DFT results

TiCl* → Ti* + Cl* on Al-terminated Al3Ti(110) with 5.7 Al(CH3)/nm² precoverage, slab area 1.4 × 10⁻¹⁴ cm² per cell by harmonic transition-state theory on r2SCAN+rVV10//rev-vdW-DF2 (remark: the same calculation in rev-vdW-DF2 missed its lab check on clean surfaces' barriers; the layer rearranges into a lower form than its reference; an adsorbed state may be short-lived; the layer has a lower arrangement that the search missed; the search may have missed a lower arrangement of the layer; no saddle, and the path may rise further) → base-10 logarithm of the per-site reverse rate constant in s⁻¹ at 300 °C and unit coverages 6.4
oxygen loss from adsorbed HCHO (HCHO* → CH2* + O*) on the Ir(111) slab carrying 1.9 preadsorbed C5H4Me groups per nm², slab area 1.61 × 10⁻¹⁴ cm² per cell by harmonic transition-state theory on RPBE//rev-vdW-DF2 (remark: an adsorbed state may be short-lived) → base-10 logarithm of the per-site reverse rate constant in s⁻¹ at 300 °C and unit coverages 3.5
the reaction Ru(cymene)(tmm)* → Ru(cyclo[C(C(CH3)2)CHCHC(CH3)CHCH])(tmm)* + H* on Ru(0001), cymene: p-cymene, tmm: trimethylenemethane by harmonic transition-state theory on rev-vdW-DF2 (remark: this method missed its lab check on barriers; an adsorbate's ring lies on the surface, and has nearly left its metal) → base-10 logarithm of the per-site reverse rate constant in s⁻¹ at 300 °C and unit coverages -16.1
reaction Al(CH3)3* → Al(CH3)2* + CH3* on Al-terminated RuAl(100) precovered with 2.5 Me-amd per nm², 1.61 nm² cell, Me-amd: N,N'-dimethylacetamidinate by harmonic transition-state theory on RPBE//rev-vdW-DF2 (remark: the layer rearranges into a higher form than its reference, and a lower one may exist) → base-10 logarithm of the per-site reverse rate constant in s⁻¹ at 300 °C and unit coverages 5.9
reaction Rh(EtCp)(chd)* + O* → Rh(cyclo[C(CHCH3)CHCHCHCH])(chd)* + OH* on Rh(111), chd: 1,3-cyclohexadiene by harmonic transition-state theory on optB88-vdW//rev-vdW-DF2 (remark: the same calculation in rev-vdW-DF2 missed its lab check on barriers; an adsorbate's ring lies on the surface, and has nearly left its metal) → base-10 logarithm of the per-site reverse rate constant in s⁻¹ at 300 °C and unit coverages -10.4
reaction [CH3][N]1[SiH]2[N]([CH3])[C]12[CH3]* → [CH3][N]1[Si]2[N]([CH3])[C]12[CH3]* + H* on Ni/Si-terminated NiSi(010) (axes b < a < c) by harmonic transition-state theory on r2SCAN+rVV10//rev-vdW-DF2 (remark: the same calculation in rev-vdW-DF2 missed its lab check on barriers; it probably has a faster way to split) → base-10 logarithm of the per-site reverse rate constant in s⁻¹ at 300 °C and unit coverages 7.8, log10 of the fraction of gas-phase collisions with the surface that lead to reaction at 300 °C 0.0
the reaction H2O* → OH* + H* on Si-terminated IrSi(011) (axes b < a < c) precovered with 5.1 OH per nm², 1.57 nm² cell by harmonic transition-state theory on RPBE//rev-vdW-DF2 (remark: the layer rearranges into a higher form than its reference, and a lower one may exist) → base-10 logarithm of the per-site reverse rate constant in s⁻¹ at 300 °C and unit coverages 5.7
cleavage of Si2H6* to 2 SiH3* on Si-terminated NbSi2(10-12) at 7.8 CH3O nm⁻² precoverage, slab area 1.53 × 10⁻¹⁴ cm² per cell by harmonic transition-state theory on optB88-vdW//rev-vdW-DF2 (remark: the same calculation in rev-vdW-DF2 missed its lab check on clean surfaces' barriers; the surface itself rearranges; the layer rearranges into a higher form than its reference, and a lower one may exist; the barrier may be too low, as DFT didn't follow the whole path) → base-10 logarithm of the per-site reverse rate constant in s⁻¹ at 300 °C and unit coverages -4.5
Al(acac)(CH3)2(a) → Al(CH3)2(a) + acac(a) on nickel (111), acac: acetylacetonate by harmonic transition-state theory on optB88-vdW//rev-vdW-DF2 (remark: the same calculation in rev-vdW-DF2 missed its lab check on barriers; DFT didn't follow the whole path) → base-10 logarithm of the per-site reverse rate constant in s⁻¹ at 300 °C and unit coverages 12.2, log10 of the fraction of gas-phase collisions with the surface that lead to reaction at 300 °C -2.3
AlH(CH3)2Cl* + NiCl* -> Al(CH3)2Cl* + NiHCl* on Al-terminated NiAl (100) by harmonic transition-state theory on rev-vdW-DF2 (remark: this method missed its lab check on barriers; further bonds break past the saddle) → base-10 logarithm of the per-site reverse rate constant in s⁻¹ at 300 °C and unit coverages 4.7
decomposition of adsorbed Co(CH2CCH2)(CO)2 to adsorbed Co(CH2CCH2)(CO) and adsorbed CO on the Co(0001) surface by harmonic transition-state theory on r2SCAN+rVV10//rev-vdW-DF2 (remark: the same calculation in rev-vdW-DF2 missed its lab check on barriers; the saddle has no imaginary mode on a rigid slab; an earlier saddle may be higher) → base-10 logarithm of the per-site reverse rate constant in s⁻¹ at 300 °C and unit coverages 9.7
dissociation of adsorbed Al(CH3)3 into adsorbed Al(CH3)2 and CH3 on Al-terminated Al3Ta(110) with 5.7 preadsorbed I atoms per nm², slab area 1.4 × 10⁻¹⁴ cm² per cell by harmonic transition-state theory on r2SCAN+rVV10//rev-vdW-DF2 (remark: the same calculation in rev-vdW-DF2 missed its lab check on clean surfaces' barriers; an adsorbed state may be short-lived; the layer rearranges into a higher form than its reference, and a lower one may exist; only an estimate, as no saddle converged) → base-10 logarithm of the per-site reverse rate constant in s⁻¹ at 300 °C and unit coverages 7.9
reaction TaCl* → Ta* + Cl* on Si-terminated TaSi2(10-12) precovered with 15.7 Si per nm², slab area 1.53 × 10⁻¹⁴ cm² per cell by harmonic transition-state theory on RPBE//rev-vdW-DF2 (remark: the surface itself rearranges; the layer rearranges into a lower form than its reference; an adsorbed state may be short-lived; the layer has a lower arrangement that the search missed; the layer rearranges into a higher form than its reference, and a lower one may exist; the layer is metastable; only an estimate, as no saddle converged) → base-10 logarithm of the per-site reverse rate constant in s⁻¹ at 300 °C and unit coverages 13.1
the reaction SiH3CH3* → CH3* + SiH3* on Si-terminated tetragonal MoSi2(112) precovered with 1.8 C6H6 per nm², 1.65 nm² cell by harmonic transition-state theory on r2SCAN+rVV10//rev-vdW-DF2 (remark: the same calculation in rev-vdW-DF2 missed its lab check on clean surfaces' barriers; an adsorbed state may be short-lived) → base-10 logarithm of the per-site reverse rate constant in s⁻¹ at 300 °C and unit coverages -7.3
Si* + MoBr4* → SiBr* + MoBr3* on Si-terminated Mo5Si3(110) by harmonic transition-state theory on RPBE//rev-vdW-DF2 (remark: only an estimate, as no saddle converged) → base-10 logarithm of the per-site reverse rate constant in s⁻¹ at 300 °C and unit coverages -2.8
the reaction Al(CH3)3* → Al(CH3)2* + CH3* on Al/Ir-terminated IrAl(110) precovered with 2.9 PF3 per nm², 1.02 nm² cell by harmonic transition-state theory on optB88-vdW//rev-vdW-DF2 (remark: the same calculation in rev-vdW-DF2 missed its lab check on clean surfaces' barriers; a bond is so stretched that an adsorbate may be little more than its pieces; no saddle, as the path falls straight to the products) → base-10 logarithm of the per-site reverse rate constant in s⁻¹ at 300 °C and unit coverages 6.6
MeCp-forming step cyclo[C(CH3)(SiI3)CHCHCHCH]* → MeCp* + SiI3* on Sc/Si-terminated ScSi (010) (axis lengths c < a < b) by harmonic transition-state theory on rev-vdW-DF2 (remark: this method missed its lab check on barriers; it probably has a faster way to split; only an estimate, as no saddle converged; a reactant or product has no intact minimum) → base-10 logarithm of the per-site reverse rate constant in s⁻¹ at 300 °C and unit coverages -17.3